{"formula": "La2Te4O11", "sg": "C2/c, #15", "xc": "r2SCAN", "conduction-band polaron mass [mₑ]": 7.6, "polaron mass for holes [mₑ]": 7.2}
{"formula": "CaGe4O9", "sg": "C2, #5", "case": "Ge-on-Ca antisite defect (Ge_Ca)", "xc": "r2SCAN with HSE06 band edges", "(+2/0) charge transition level above the VBM [eV]": 1.90, "(+2/0) charge transition level below the CBM [eV]": 3.27}
{"formula": "glassy Ni62Zr25Si13", "xc": "r2SCAN", "remark": "a learned potential made the glass; the density missed its lab check", "mean coordination by solid-angle shells": 11.757, "mean bond length by solid-angle shells [Å]": 2.689}
{"formula": "amorphous Al2Sr2O5 on SiGe", "xc": "r2SCAN", "remark": "a learned potential made the glass; this method failed its lab check", "insulator density [g/cm^3]": 3.651, "relative permittivity of the insulating film at optical frequencies": 2.819}
{"formula": "Sr2CoCuN", "sg": "P4/mmm, #123", "xc": "r2SCAN + SOC", "MAE/V [MJ/m³]": -0.49, "magnetic anisotropy energy (MAE) [meV per magnetic atom]": -0.31}
{"formula": "Sc6AgC4", "sg": "Cmcm, #63", "xc": "r2SCAN", "mean atomic volume [Å3/atom]": 15.5}
{"formula": "EuIrIn4", "sg": "Cmcm, #63", "xc": "r2SCAN", "zz component of the Ir electric-field-gradient tensor in its principal axis system [×10²¹ V/m²]": -7.33, "Ir-site field-gradient asymmetry parameter": 0.94}
{"formula": "ScAu2Zn2Ga", "sg": "P-3m1, #164", "xc": "r2SCAN", "zz component of the Au electric-field-gradient tensor in its principal axis system [×10²¹ V/m²]": 17.5, "Au-site field-gradient asymmetry parameter": 0.00, "modulus of the gold nuclear quadrupole coupling e²Qq/h [MHz]": 232, "highest zero-field quadrupole resonance frequency of the Au nuclei [MHz]": 116}
{"formula": "diamond (100) with a EuSi2 overlayer", "xc": "r2SCAN", "specific interfacial energy [J m⁻²]": 3.93}
{"formula": "CrNiIr", "sg": "Imm2, #44", "xc": "r2SCAN + SOC", "mL(Ir) with spins along the c direction [μB]": 0.009, "Cr orbital moment for magnetization along [110] [μB]": 0.023, "Ni orbital moment for magnetization along [110] [μB]": 0.000, "Ir orbital moment for magnetization along [110] [μB]": 0.013}
{"formula": "LaCuHf2N4", "sg": "Cmcm, #63", "case": "substitutional vanadium on the Hf site", "xc": "r2SCAN with HSE06 band edges", "(+1/0) charge transition level above the VBM [eV]": 0.62, "(+1/0) charge transition level below the CBM [eV]": 0.38}
{"formula": "FeBi2", "sg": "I4/mcm, #140", "xc": "r2SCAN + SOC", "mL(Bi) with spins along the c direction [μB]": 0.035, "Bi orbital moment for magnetization along [1 −1 0] [μB]": 0.048}
{"formula": "LiTl3Np2Se6", "sg": "C2/m", "xc": "r2SCAN+rVV10", "mean atomic volume [Å3/atom]": 28.2}
{"formula": "CsBaHgF6", "sg": "Imma", "xc": "r2SCAN", "zz component of the Hg electric-field-gradient tensor in its principal axis system [×10²¹ V/m²]": -9.49, "Hg-site field-gradient asymmetry parameter": 0.42, "modulus of the mercury nuclear quadrupole coupling e²Qq/h [MHz]": 88.8, "highest zero-field quadrupole resonance frequency of the Hg nuclei [MHz]": 45.7}
{"formula": "IrCuCdH6", "sg": "C2, #5", "case": "193Ir Mössbauer spectrum", "xc": "r2SCAN", "Ir Mössbauer ΔEQ [mm/s]": 2.59, "zz component of the Ir electric-field-gradient tensor in its principal axis system [×10²¹ V/m²]": 16.7, "Ir-site field-gradient asymmetry parameter": 0.14}
{"formula": "SiS2", "sg": "P21/c", "case": "Mn on Si's site, in the growth that favours it most", "xc": "r2SCAN+rVV10 with HSE06 band edges", "formation energy at the VBM for charge state +1 [eV]": 0.86}
{"formula": "La3Co4Ga4", "sg": "I-43m, #217", "xc": "r2SCAN + SOC", "La orbital moment for magnetization along [1 0 −1] [μB]": -0.001, "La orbital moment for magnetization along [101] [μB]": 0.004}
{"formula": "Fd-3m C(110) on F-43m NbFeSb(110)", "xc": "r2SCAN+rVV10", "ideal work of separation [J m⁻²]": 4.44, "interfacial dipole [eV]": 1.75}
{"formula": "Mn3Rh3Pt2", "sg": "Cmmm, #65", "xc": "r2SCAN", "zz component of the Pt electric-field-gradient tensor in its principal axis system [×10²¹ V/m²]": 10.3, "Pt-site field-gradient asymmetry parameter": 0.21}
{"formula": "Sc3Mg2Ir", "sg": "Cmmm", "xc": "r2SCAN", "zz component of the Ir electric-field-gradient tensor in its principal axis system [×10²¹ V/m²]": 6.71, "Ir-site field-gradient asymmetry parameter": 0.18, "modulus of the iridium nuclear quadrupole coupling e²Qq/h [MHz]": 132, "highest zero-field quadrupole resonance frequency of the Ir nuclei [MHz]": 66.6}
{"formula": "LaCu3Au2", "sg": "P6/mmm, #191", "xc": "r2SCAN", "zz component of the Au electric-field-gradient tensor in its principal axis system [×10²¹ V/m²]": -18.3, "Au-site field-gradient asymmetry parameter": 0.00, "modulus of the gold nuclear quadrupole coupling e²Qq/h [MHz]": 242, "highest zero-field quadrupole resonance frequency of the Au nuclei [MHz]": 121}
{"formula": "BiGaCrO6", "sg": "P42nm, #102", "xc": "r2SCAN + SOC", "MAE/V [MJ/m³]": -0.012, "magnetic anisotropy energy (MAE) [meV per magnetic atom]": -0.0075}
{"formula": "FeOCl", "sg": "Pmmn, #59", "xc": "r2SCAN + SOC", "MAE/V [MJ/m³]": 0.48, "magnetic anisotropy energy (MAE) [meV per magnetic atom]": 0.15}
{"formula": "SrNb2O6", "sg": "P21/c, #14", "case": "Nb self-interstitial (Nb_i), in the growth that favours it most", "xc": "r2SCAN with HSE06 band edges", "remark": "further charges may be stable", "defect formation enthalpy with the Fermi energy at midgap [eV]": -4.83}
{"formula": "KCe2InBr8", "sg": "P2/m, #10", "xc": "r2SCAN+U shifted to the HSE06 gap", "long-wavelength refractive index": 1.78, "ε_inf": 3.15, "real refractive index (589 nm)": 1.82, "long-wavelength birefringence": 0.099, "optical birefringence at 589 nm": 0.114, "Abbe number": 24}
{"formula": "Ba3(BO3)P", "sg": "P63/mmc, #194", "case": "substitutional N on the O site (N_O), in the growth that favours it most", "xc": "r2SCAN with HSE06 band edges", "remark": "further charges may be stable", "defect formation enthalpy with the Fermi energy at midgap [eV]": 0.79}
{"formula": "Sc6AuIn5", "sg": "Cmmm", "case": "197Au Mössbauer spectrum", "xc": "r2SCAN", "Au Mössbauer ΔEQ [mm/s]": -1.32, "zz component of the Au electric-field-gradient tensor in its principal axis system [×10²¹ V/m²]": -12.5, "Au-site field-gradient asymmetry parameter": 0.04}
{"formula": "SrAgAu2Zn", "sg": "I-4m2", "xc": "r2SCAN", "zz component of the Au electric-field-gradient tensor in its principal axis system [×10²¹ V/m²]": -21.5, "Au-site field-gradient asymmetry parameter": 0.15, "modulus of the gold nuclear quadrupole coupling e²Qq/h [MHz]": 284, "highest zero-field quadrupole resonance frequency of the Au nuclei [MHz]": 143}
{"formula": "GaNbO4", "sg": "C2/m, #12", "case": "Nb-on-Ga antisite defect (Nb_Ga)", "xc": "r2SCAN with HSE06 band edges", "remark": "further charges may be stable", "no. of unpaired e⁻ (charge -2)": 2}
{"formula": "Cu2CdSiS4", "sg": "Pmn21", "case": "on the r2SCAN structure", "xc": "G0W0 from HSE06", "computed Eg^dir [eV]": 2.71, "experiment": "band gap 2.45 eV (orthorhombic)"}
{"formula": "Pb3Ti2O7", "sg": "I4/mmm, #139", "case": "conduction-band electrons", "xc": "HSE06 + SOC", "highest power factor normalised by the relaxation time at 300 K [×10¹⁰ W/(m K² s)]": 11, "highest power factor normalised by the relaxation time at 600 K [×10¹⁰ W/(m K² s)]": 29, "highest power factor normalised by the relaxation time at 900 K [×10¹⁰ W/(m K² s)]": 58}
{"formula": "Ba2LaTaO6", "sg": "P21/c, #14", "case": "substitutional W on the Ta site (W_Ta)", "xc": "r2SCAN with HSE06 band edges", "remark": "further charges may be stable", "(+1/0) charge transition level above the VBM [eV]": 4.01, "(+1/0) charge transition level below the CBM [eV]": 1.08, "(0/-1) charge transition level above the VBM [eV]": 4.43, "(0/-1) charge transition level below the CBM [eV]": 0.66, "(-1/-2) charge transition level above the VBM [eV]": 4.72, "(-1/-2) charge transition level below the CBM [eV]": 0.37}